DFT results

We ran r2SCAN on ScZr2Ni3 (P4/mmm, tetragonal) and found that its resistivity–mean free path product along the worst axis is 11.8 ×10⁻¹⁶ Ω m².
We ran r2SCAN on SrCo3B2 (P6/mmm, hexagonal) and found that its reflectance at 450 nm is 43 %, its reflectance at 550 nm is 45 %, its reflectance at 633 nm is 46 % and its reflectance at 650 nm is 47 %.
We ran r2SCAN on Na2UTiSe4 (P2/m, monoclinic) and found that its electron density-of-states effective mass is 2.5 mₑ, its Nc at 300 K is 1e+20 cm^-3, its separation between the lowest conduction band and the next one of the same spin is 0.17 eV, its absolute energy difference between the majority- and minority-spin conduction band edges is 0.55 eV, its hole effective mass mh* is 3.1 mₑ and its density-of-states mass md* for holes is 7.7 mₑ.
When C12H12CdO6 (C2/c) is calculated with r²SCAN+rVV10, the computed band-gap energy is 2.46 eV.